DFT results

Crystal & Symmetry & Case & Theory & Remark & Result \\
\hline
the gas-phase reaction Pb(NMe2)4 → PbH(NMe2)3 + MeN=CH2 & - & - & transition-state theory on ωB97M(2)//PBE0-D3(BJ) & not checked against measurements & log10 of the high-pressure rate constant in s⁻¹ (200 °C) -3.2; log10 of the high-pressure rate constant in s⁻¹ (300 °C) 0.0; log10 of the high-pressure rate constant in s⁻¹ (400 °C) 2.2 \\
a free-standing (001) film of 6 cation layers cut from anatase (I41/amd) TiO2 & - & 2×2 cell, with 6 H2O taken up on each face per 57 Å² cell & r2SCAN on r2SCAN+rVV10 geometries & the same calculation in r2SCAN+rVV10 missed its lab check & surface energy (mean of both faces, relative to the crystal and free H2O at 0 K) -0.46 J/m2; energy change from the bare film (per H2O taken up, negative if favorable) -0.970 eV \\
OH adsorbed on TiN(111), with a full layer of NH in the places of the next N & - & coverage 1.08 per nm², intact & rev-vdW-DF2 & not checked against measurements; an idealized termination; a bond of the surface opens & adsorption energy (negative if bound) -2.91 eV \\
initially bare W(110), after adsorbing 10.6 H per nm² & - & 0.85 nm² cell & r2SCAN+rVV10 & from a provisional projection & mean ICOHP of the intact back bonds to W before the modification (surface W bonded to 2 H of the added atoms) -2.60 eV; mean ICOHP of the intact back bonds to W after the modification (surface W bonded to 2 H of the added atoms) -2.44 eV \\
bare amorphous HfO2 & - & inhibitor layer of butanethiol (bound by BuSH → C4H9S* + H*), 1.19 nm² cell & rev-vdW-DF2//r2SCAN+rVV10 & r2SCAN+rVV10 missed its lab check on layers' densities and losses; one more molecule would fit; one patch of a glass that a learned potential made & reaction energy per added molecule (from 0 to 0.8 per nm²) -1.95 eV; reaction energy per added molecule (from 0.8 to 1.7 per nm²) -1.49 eV \\
scandium trialuminide & Pm-3m, cubic & freestanding 1.18-nm-thick (111)-oriented thin film, 5-atomic-layer slab, ordered F adsorption on the top side at a coverage of 3.5 × 10¹⁴ atoms/cm², conduction along [10-1] at 300 K & r²SCAN & not checked against measurements & ballistic conductance per width (Fermi level shifted by -0.2 eV) 5.20 G₀/nm; ballistic conductance per width (Fermi level shifted by -0.1 eV) 4.33 G₀/nm; ballistic conductance per width (Fermi level shifted by +0.1 eV) 4.26 G₀/nm; ballistic conductance per width (Fermi level shifted by +0.2 eV) 4.39 G₀/nm \\
the gas-phase dissociative electron attachment e⁻ + c-C4HF7 → C4HF6 (SMILES F[C]1C(F)C(F)(F)C1(F)F) + F⁻ & - & parent molecule: heptafluorocyclobutane & r2SCAN-D4//ωB97X-D3(BJ) & not checked against measurements & thermochemical threshold energy at 0 K 1.46 eV \\
gas-phase reaction Si(CH3)2(N(CH3)2)2 + Si(OH)(NH2)3 → Si(CH3)2(N(CH3)2)(OSi(NH2)3) + HN(CH3)2 & - & second reactant: a molecular model of a silanol on nitride; surface modeled: silicon nitride & ωB97M-V//ωB97X-D3(BJ) & not checked against measurements & reaction enthalpy at 298 K -68.1 kJ/mol; Gibbs energy of reaction at 100 °C and 1 bar -63.3 kJ/mol; Gibbs energy of reaction at 200 °C and 1 bar -61.5 kJ/mol; Gibbs energy of reaction at 300 °C and 1 bar -59.5 kJ/mol; Gibbs energy of reaction at 400 °C and 1 bar -57.4 kJ/mol \\